According to HSE06-D3(BJ)//r2SCAN+rVV10 with a ωB97M-V cluster correction, the reaction B2H6(g) → BH3* + BH3(g) (dissociative adsorption) at the two atoms of one dimer (bare Si and bare Si) on otherwise Br-passivated Si(001)-2×1 surface (2.36 nm² cell) (remark: r2SCAN+rVV10 missed its lab check on barriers; the saddle covers only part of the step) has a transition-state energy relative to the adsorbed state of 0.38 eV, a ΔE$_{TS}$ with reactants at infinite separation as reference of -0.10 eV and an energetic span δE, max(E$_{j}$ − E$_{i}$) with state j after state i, desorption included of 0.38 eV.
According to r2SCAN+rVV10, the reaction O-WCl4* + GeH4 → O-WHCl3* + GeH3Cl (ligand swap with a co-reactant; following O-H* + WCl5 → O-WCl4* + HCl; the grafted W is bonded to one O and one OH of the surface) on silanol-terminated SiO$_{2}$(101) in the α-cristobalite structure, α$_{OH}$ = 4.9 OH/nm² (single silanols only) (1.63 nm² cell) (remark: not checked against measurements) has a transition-state energy relative to the adsorbed state of 0.99 eV, a ΔE$_{TS}$ with reactants at infinite separation as reference of 0.70 eV and an energy barrier of the reverse surface reaction, from adsorbed products of 0.61 eV.